Calculated properties

MACE-MPA-0 (machine-learned potential) predicts that Al1 Cr3 Mo4 Nb8 in Pm-3m, No. 221 (remark: without LO-TO splitting) has a top zone-centre optical mode of 295 cm-1.
PET-MAD-S 1.6 (machine-learned potential) predicts that Ni1 O8 Pd1 Si2 in Imm2, No. 44 (remark: without LO-TO splitting) has a top zone-centre optical mode of 893 cm-1.
DFT-PBEsol gives Au2 Ba1 Hf1 Se4 in I222, No. 23 (remark: without LO-TO splitting) a top zone-centre optical mode of 233 cm-1.
SevenNet-0 (machine-learned potential) gives Cd3 Mg3 S2 Se4 in P3m1, No. 156 (remark: without LO-TO splitting) a top zone-centre optical mode of 319 cm-1.
MACE-MPA-0 (machine-learned potential) gives Ag2 Al4 Ti1 in R-3m, No. 166 (remark: without LO-TO splitting) a top zone-centre optical mode of 284 cm-1.
MACE-MPA-0 (machine-learned potential) predicts that Au1 Co6 In4 Sn1 in P3m1, No. 156 (remark: without LO-TO splitting) has a top zone-centre optical mode of 230 cm-1.
WC predicts that Br6 K2 Ta1 in Fm-3m, No. 225 (remark: without LO-TO splitting) has a top zone-centre optical mode of 219 cm-1.
PET-OMat-S (machine-learned potential) gives Co3 Mn1 Sc2 in P-3m1, No. 164 (remark: without LO-TO splitting) a top zone-centre optical mode of 268 cm-1.
DFT-PBEsol gives Al1 In2 O6 Sc1 in C2/m, No. 12 (remark: without LO-TO splitting) a top zone-centre optical mode of 692 cm-1.
PET-MAD-S 1.6+D3(BJ) (machine-learned potential) predicts that Ga7 In1 S3 Se5 in P3m1, No. 156 (remark: without LO-TO splitting) has a top zone-centre optical mode of 331 cm-1.
DFT-PBEsol predicts that Ca1 In4 Sc2 in I4/mmm, No. 139 (remark: without LO-TO splitting) has a top zone-centre optical mode of 234 cm-1.
PET-OMat-S (machine-learned potential) predicts that Mo1 O4 Pd1 in P2/c, No. 13 (remark: without LO-TO splitting) has a top zone-centre optical mode of 690 cm-1.
SevenNet-l3i5 (machine-learned potential) gives Ba1 Te3 Ti1 in P3m1, No. 156 (remark: without LO-TO splitting) a top zone-centre optical mode of 169 cm-1.
DFT-HSE06 gives Ag1 V7 in Im-3m, No. 229 (remark: without LO-TO splitting) a top zone-centre optical mode of 314 cm-1.
PBEsol+D3 gives Cl1 Cs1 F1 in I4/mmm, No. 139 (remark: without LO-TO splitting) a top zone-centre optical mode of 415 cm-1.
PET-OMat-S (machine-learned potential) gives InB2Sb3 in Imm2 (remark: without LO-TO splitting) a top zone-centre optical mode of 529 cm-1.